compound  space group  functional  remark  result
SrNiAl4  Pmma  DFT (r2SCAN)  -  bulk resistivity times mean free path along the axis where the product is largest 31.0 ×10⁻¹⁶ Ω m²
Sr₂PdAl₇  P4̄m2  DFT (r2SCAN)  metallic, and in good metals electrons carry most of the heat  ratio of bulk modulus to shear modulus 2.05; compressional wave velocity 5.39 km s⁻¹; sound velocity v_T (shear mode) 2.93 km s⁻¹; Debye-averaged speed of sound 3.27 km s⁻¹; Debye temperature 350 K; glass limit of κ_lat 0.81 W m⁻¹ K⁻¹
Na₃Ca₄(PO₄)₃(TeO₃)  P6₃  DFT (r2SCAN)  -  O 2p PDOS per atom integrated over occupied states 5.2; VBM-referenced center of mass of the occupied O 2p partial DOS -2.24 eV
Na₂CaHgF₆  R3  DFT (r2SCAN)  -  EFG tensor eigenvalue V_zz for Ca 1.22 ×10²¹ V/m²; quadrupole asymmetry parameter for calcium 0.00; modulus of the calcium nuclear quadrupole coupling e²Qq/h 1.20 MHz; highest pure quadrupole resonance frequency of calcium 0.257 MHz